First-principles data

## A15 Mo3Si [Pm-3n], r2SCAN structure
HSE06 results
G/A (ballistic) across (001): 0.809 ×10¹⁵ S/m²
G/A (ballistic) across (110): 0.764 ×10¹⁵ S/m²
G/A (ballistic) across (111): 0.765 ×10¹⁵ S/m²

## orthorhombic K₂SnBi [Pbcm], r2SCAN cell and atomic positions, with b > a > c
PBEsol results
remark: without dispersion, so weakly bound layers or chains may lie too far apart
G/A (ballistic) across (111): 0.139 ×10¹⁵ S/m²

## orthorhombic YNiAl₄ [Cmcm], r2SCAN-optimized geometry with lattice parameters a < c < b
HSE06 results
G/A (ballistic) across (111): 0.527 ×10¹⁵ S/m²

## hexagonal Al₃Ir [P6₃/mmc], cell and coordinates from the r²SCAN meta-GGA
r2SCAN results
G/A (ballistic) across (0001): 0.338 ×10¹⁵ S/m²
G/A (ballistic) across (101̄0): 0.235 ×10¹⁵ S/m²
G/A (ballistic) across (112̄0): 0.237 ×10¹⁵ S/m²
G/A (ballistic) across (101̄1): 0.257 ×10¹⁵ S/m²

## hexagonal HfRuP [P6̄2m]
RPBE results
remark: not checked against measurements; the lattice has imaginary phonons at 295 K in one or more functionals
G/A (ballistic) across (0001): 0.728 ×10¹⁵ S/m²
G/A (ballistic) across (101̄0): 0.266 ×10¹⁵ S/m²
G/A (ballistic) across (112̄0): 0.267 ×10¹⁵ S/m²
G/A (ballistic) across (101̄1): 0.631 ×10¹⁵ S/m²
ballistic conductance per area, mean over all planes: 0.464 ×10¹⁵ S/m²

## hexagonal BaMo₃Se₃ [P6₃/m], cell and coordinates from the r²SCAN meta-GGA
HSE06 results
G/A (ballistic) across (0001): 0.340 ×10¹⁵ S/m²
G/A (ballistic) across (101̄0): 0.0314 ×10¹⁵ S/m²
G/A (ballistic) across (112̄0): 0.0311 ×10¹⁵ S/m²
G/A (ballistic) across (101̄1): 0.299 ×10¹⁵ S/m²

## orthorhombic LaNi₂Al₃ [Cmcm], crystal structure from r²SCAN, lattice constants ordered c < b < a
r2SCAN + spin-orbit coupling results
G/A (ballistic) across (111): 0.358 ×10¹⁵ S/m²

## tetragonal LiGe [I4₁/a], cell and coordinates from the r²SCAN meta-GGA
HSE06 results
remark: its Fermi surface is small, so slight doping could change this greatly
G/A (ballistic) across (001): 0.0272 ×10¹⁵ S/m²
G/A (ballistic) across (100): 0.0321 ×10¹⁵ S/m²
G/A (ballistic) across (110): 0.0322 ×10¹⁵ S/m²
G/A (ballistic) across (101): 0.0297 ×10¹⁵ S/m²
G/A (ballistic) across (111): 0.0305 ×10¹⁵ S/m²

## LuPtSi [Pnma], r2SCAN structure, axes b < a < c
LAK results
G/A (ballistic) across (111): 0.505 ×10¹⁵ S/m²

## orthorhombic LuNiSn₄ [Cmmm], r2SCAN-optimized geometry with lattice parameters a < c < b
PBEsol results
G/A (ballistic) across (111): 0.455 ×10¹⁵ S/m²

## trigonal ZrCu₂P₂ [P3̄m1], cell and coordinates from the r²SCAN meta-GGA
HSE06 results
G/A (ballistic) across (0001): 0.182 ×10¹⁵ S/m²
G/A (ballistic) across (101̄0): 0.133 ×10¹⁵ S/m²
G/A (ballistic) across (112̄0): 0.130 ×10¹⁵ S/m²
G/A (ballistic) across (101̄1): 0.144 ×10¹⁵ S/m²

## tetragonal Nb₃Ga₂ [P4/mbm], cell and coordinates from the r²SCAN meta-GGA
r2SCAN results
G/A (ballistic) across (001): 0.567 ×10¹⁵ S/m²
G/A (ballistic) across (100): 0.351 ×10¹⁵ S/m²
G/A (ballistic) across (110): 0.334 ×10¹⁵ S/m²
G/A (ballistic) across (101): 0.522 ×10¹⁵ S/m²
G/A (ballistic) across (111): 0.489 ×10¹⁵ S/m²

## Ba3Hg10In [Immm], r2SCAN structure, axes a < b < c
r2SCAN + spin-orbit coupling results
G/A (ballistic) across (111): 0.245 ×10¹⁵ S/m²

## HfIrSn [P-62m], r2SCAN structure
r2SCAN + spin-orbit coupling results
G/A (ballistic) across (0001): 0.384 ×10¹⁵ S/m²
G/A (ballistic) across (101̄0): 0.0465 ×10¹⁵ S/m²
G/A (ballistic) across (112̄0): 0.0460 ×10¹⁵ S/m²
G/A (ballistic) across (101̄1): 0.333 ×10¹⁵ S/m²

## tetragonal YAu₂Si₂ [I4/mmm], cell and coordinates from the r²SCAN meta-GGA
HSE06 results
G/A (ballistic) across (001): 0.410 ×10¹⁵ S/m²
G/A (ballistic) across (100): 0.406 ×10¹⁵ S/m²
G/A (ballistic) across (110): 0.396 ×10¹⁵ S/m²
G/A (ballistic) across (101): 0.416 ×10¹⁵ S/m²
G/A (ballistic) across (111): 0.404 ×10¹⁵ S/m²

## MnP-type nickel monosilicide [Pnma]
r2SCAN + spin-orbit coupling results
remark: not checked against measurements
G/A (ballistic) across (001): 0.509 ×10¹⁵ S/m²
G/A (ballistic) across (100): 0.638 ×10¹⁵ S/m²
G/A (ballistic) across (010): 0.559 ×10¹⁵ S/m²
G/A (ballistic) across (110): 0.602 ×10¹⁵ S/m²
G/A (ballistic) across (101): 0.623 ×10¹⁵ S/m²
G/A (ballistic) across (011): 0.560 ×10¹⁵ S/m²

## Mg3Pt [P63/mmc], r2SCAN structure
r2SCAN + spin-orbit coupling results
G/A (ballistic) across (0001): 0.501 ×10¹⁵ S/m²
G/A (ballistic) across (101̄0): 0.592 ×10¹⁵ S/m²
G/A (ballistic) across (112̄0): 0.586 ×10¹⁵ S/m²
G/A (ballistic) across (101̄1): 0.597 ×10¹⁵ S/m²

## Zr2Ga3 [Fdd2], r2SCAN structure, axes c < a < b
LAK results
G/A (ballistic) across (111): 0.436 ×10¹⁵ S/m²

## orthorhombic Mo₂CoB₂ [Immm]
HSE06 results
remark: not checked against measurements; this method has a lower state, which isn't used
G/A (ballistic) across (111): 0.731 ×10¹⁵ S/m²
ballistic conductance per area, mean over all planes: 0.727 ×10¹⁵ S/m²

## LuPdSn [P-62m], r2SCAN structure
HSE06 results
G/A (ballistic) across (0001): 0.510 ×10¹⁵ S/m²
G/A (ballistic) across (101̄0): 0.197 ×10¹⁵ S/m²
G/A (ballistic) across (112̄0): 0.191 ×10¹⁵ S/m²
G/A (ballistic) across (101̄1): 0.467 ×10¹⁵ S/m²

## Au2ScAl [Fm-3m]
r2SCAN + spin-orbit coupling results
remark: not checked against measurements; the lattice has imaginary phonons at 295 K in one or more functionals
G/A (ballistic) across (001): 0.656 ×10¹⁵ S/m²
G/A (ballistic) across (110): 0.689 ×10¹⁵ S/m²
G/A (ballistic) across (111): 0.732 ×10¹⁵ S/m²
ballistic conductance per area, mean over all planes: 0.694 ×10¹⁵ S/m²

## Heusler ScPd₂Ga, cell and coordinates from the r²SCAN meta-GGA
r2SCAN + spin-orbit coupling results
remark: the lattice has imaginary phonons at 295 K in one or more functionals
G/A (ballistic) across (001): 0.710 ×10¹⁵ S/m²
G/A (ballistic) across (110): 0.783 ×10¹⁵ S/m²
G/A (ballistic) across (111): 0.836 ×10¹⁵ S/m²

## tetragonal Ti₃Pd₅ [P4/mmm], cell and coordinates from the r²SCAN meta-GGA
PBEsol results
remark: the lattice has imaginary phonons at 295 K in one or more functionals
G/A (ballistic) across (001): 0.330 ×10¹⁵ S/m²
G/A (ballistic) across (100): 0.620 ×10¹⁵ S/m²
G/A (ballistic) across (110): 0.622 ×10¹⁵ S/m²
G/A (ballistic) across (101): 0.603 ×10¹⁵ S/m²
G/A (ballistic) across (111): 0.615 ×10¹⁵ S/m²

## rhombohedral Rh₃Pb₂Se₂ [R3̄m], cell and coordinates from the r²SCAN meta-GGA
r2SCAN results
G/A (ballistic) across (0001): 0.253 ×10¹⁵ S/m²
G/A (ballistic) across (101̄0): 0.303 ×10¹⁵ S/m²
G/A (ballistic) across (112̄0): 0.302 ×10¹⁵ S/m²
G/A (ballistic) across (101̄1): 0.303 ×10¹⁵ S/m²